Computed values

Formula	Case	Functional	Remark	Log10 of the net rate per site in s⁻¹, ignoring competing reactions (150 °C)	Log10 of the net rate per site in s⁻¹, ignoring competing reactions (250 °C)	Log10 of the net rate per site in s⁻¹, ignoring competing reactions (350 °C)
amorphous Si<sub>3</sub>N<sub>4</sub> with 4.3 NH<sub>2</sub> and 4.3 NH per 100 Å² of surface	reaction N-H* + Ru(C6H6)(chd) → N-Ru(C6H6)(chd·H)* (Ru(C6H6)(chd) = (benzene)(1,3-cyclohexadiene)ruthenium) at a full inhibitor layer of acetic acid (bound by AcOH + NH2* → C2H3O2* + NH3; 4.3 per nm²), 1.16 nm² cell, gas at 10 Pa	transition-state theory on optB88-vdW//r2SCAN+rVV10	not checked against measurements; a spectator ligand has slipped on or left its metal; its edge-sharing tetrahedra may be unusually reactive; one patch of a glass that a learned potential made; the product can fall back, so it assumes a further step that takes 1 s; the slab has a lower form; with estimated vibrations	-23.6	-22.0	-20.9